DFT results

formula, space group, functional, result
La6IrGa2, Amm2, r2SCAN meta-GGA, resistivity times mean free path along worst axis 37.9 ×10⁻¹⁶ Ω m²
Zr3Ag2Zn4, P-3m1, r2SCAN meta-GGA, resistivity times mean free path along worst axis 28.4 ×10⁻¹⁶ Ω m²
LiSc2Mg5, I4/mmm, r2SCAN meta-GGA, resistivity times mean free path along worst axis 14.0 ×10⁻¹⁶ Ω m²
Cu1 Hf1 Pt2, #139, r2SCAN meta-GGA, resistivity times mean free path along worst axis 19.8 ×10⁻¹⁶ Ω m²
Ni6Sb, R-3m, r2SCAN meta-GGA, resistivity times mean free path along worst axis 18.6 ×10⁻¹⁶ Ω m²
Sr4RhPd, C2/c, r2SCAN meta-GGA, resistivity times mean free path along worst axis 63.5 ×10⁻¹⁶ Ω m²
Sc1 Zn4 Zr1, #71, r2SCAN meta-GGA, resistivity times mean free path along worst axis 14.8 ×10⁻¹⁶ Ω m²
Ag1 Ca2 Rh1, #123, r2SCAN meta-GGA, resistivity times mean free path along worst axis 20.4 ×10⁻¹⁶ Ω m²
Eu1 Pd1 Si3, #107, r2SCAN meta-GGA, resistivity times mean free path along worst axis 22.5 ×10⁻¹⁶ Ω m²
La6SbSe5, C2/m, r2SCAN+rVV10, resistivity times mean free path along worst axis 19.5 ×10⁻¹⁶ Ω m²
Y2Pt4InAl3, P-4m2, r2SCAN meta-GGA, resistivity times mean free path along worst axis 47.2 ×10⁻¹⁶ Ω m²
Hf2 Ni1 Pd3, #99, r2SCAN meta-GGA, resistivity times mean free path along worst axis 18.5 ×10⁻¹⁶ Ω m²
Al4 Ba7 Ge9, #42, r2SCAN meta-GGA, resistivity times mean free path along worst axis 120 ×10⁻¹⁶ Ω m²
NdAu2Si2, I4/mmm, r2SCAN meta-GGA, resistivity times mean free path along worst axis 17.7 ×10⁻¹⁶ Ω m²
Al9 Mg1 Ni2, #141, r2SCAN meta-GGA, resistivity times mean free path along worst axis 23.6 ×10⁻¹⁶ Ω m²
ZrTaCo2Ir2Zn2, P-4m2, r2SCAN meta-GGA, resistivity times mean free path along worst axis 20.2 ×10⁻¹⁶ Ω m²
Cu1 O1 Sc2 Zr1, #123, r2SCAN meta-GGA, resistivity times mean free path along worst axis 25.4 ×10⁻¹⁶ Ω m²
La6 Pd1 Sb2, #189, r2SCAN+rVV10, resistivity times mean free path along worst axis 50.0 ×10⁻¹⁶ Ω m²; spin polarisation of current -4 %
Ga4 La2 Sc1 Zn3, #115, r2SCAN meta-GGA, resistivity times mean free path along worst axis 126 ×10⁻¹⁶ Ω m²
Zr4In3, P6/mmm, r2SCAN meta-GGA, resistivity times mean free path along worst axis 30.9 ×10⁻¹⁶ Ω m²
In1 La1 Ni4, #65, r2SCAN meta-GGA, resistivity times mean free path along worst axis 18.7 ×10⁻¹⁶ Ω m²
Co3 Fe1 P4, #6, r2SCAN meta-GGA, resistivity times mean free path along worst axis 33.1 ×10⁻¹⁶ Ω m²; spin polarisation of current -15 %
Fe2 Ni1 Pt9, #123, r2SCAN meta-GGA, resistivity times mean free path along worst axis 11.3 ×10⁻¹⁶ Ω m²; spin polarisation of current 36 %
Ba3 Pd2 Sn7, #65, r2SCAN meta-GGA, resistivity times mean free path along worst axis 41.3 ×10⁻¹⁶ Ω m²